Computed values

[PET-OMat-S (machine-learned potential)] Ga3Al2P2Sb3 in R3m: bulk modulus = 54 GPa
[PBEsol] Na2ScSbSeS3 in Pm: bulk modulus = 48 GPa
[PBEsol] Ti8Ta6Al in R-3: bulk modulus = 146 GPa
[PBEsol] K2SrZn2S4 in C2/m: bulk modulus = 25 GPa
[SevenNet-l3i5 (machine-learned potential)] Co2Pd3 in R-3m: bulk modulus = 158 GPa
[PET-OMat-S (machine-learned potential)] Y6Ir3CoNi2Zn3 in Imm2: bulk modulus = 100 GPa
[r²SCAN] Co3Zn in R-3m: bulk modulus = 181 GPa
[PBEsol] RuPdAs in F-43m: bulk modulus = 202 GPa
[PET-OMAD-S (machine-learned potential)] Ag8Al in I4/mmm: bulk modulus = 114 GPa
[PET-OMat-S (machine-learned potential)] CoPd4Ni3 in P3m1: bulk modulus = 177 GPa
[PBEsol] Ti3Cu4Ge2 in P-62m: bulk modulus = 156 GPa
[PBEsol] ScRu3Sn2 in P-3m1: bulk modulus = 193 GPa
[MACE-MPA-0 (machine-learned potential)] VMo4Sn in Cmmm: bulk modulus = 198 GPa
[SevenNet-l3i5 (machine-learned potential)] Ag3Au2In in P1: bulk modulus = 95 GPa
[PBEsol] Hf2Zr2C in C2/m: bulk modulus = 122 GPa
[PBEsol] AgInSn in F-43m: bulk modulus = 64 GPa
[PET-MAD-S 1.6+D3(BJ) (machine-learned potential)] ZrSe2 in R-3m: bulk modulus = 35 GPa
[PET-OMat-S (machine-learned potential)] BaSr2Fe2O6 in I4/mmm (remark: not the ground state): bulk modulus = 101 GPa
[EAM (force field)] Fe5Pt2PdNi2 in P4mm: bulk modulus = 173 GPa
[PBEsol] Ga5Ge in Cmmm: bulk modulus = 62 GPa
[PBEsol] Co2Ni2Ge3Si5 in Cm: bulk modulus = 159 GPa
[r²SCAN] FrYS2 in R-3m: bulk modulus = 45 GPa
[EAM (force field)] Ta4Cu3 in P6/mmm: bulk modulus = 123 GPa
[rVV10] HfZrPtSe6 in Cm: bulk modulus = 36 GPa
[PBEsol] HfZr5GaBi2 in Amm2: bulk modulus = 113 GPa
[MACE-MPA-0 (machine-learned potential)] Ca3MgO4 in Cmmm: bulk modulus = 111 GPa
[PET-MAD-S 1.6+D3(BJ) (machine-learned potential)] Na4Al3GaP4H4 in Cm: bulk modulus = 44 GPa
[CHGNet 0.3.0 (machine-learned potential)] PdFeOTe in P4/nmm (remark: doubtful: it relaxed to a cell whose proportions differ from the given one's by over 8%): bulk modulus = 81 GPa
[PET-OMat-S (machine-learned potential)] Ti6MoW3Rh2 in I4mm: bulk modulus = 181 GPa
[r²SCAN] Ca2Sc2AlSe6 in C2/m: bulk modulus = 51 GPa
[MACE-MPA-0 (machine-learned potential)] Ti2CrCN2 in Immm: bulk modulus = 249 GPa
[r²SCAN] SrMgO2 in P3121: bulk modulus = 95 GPa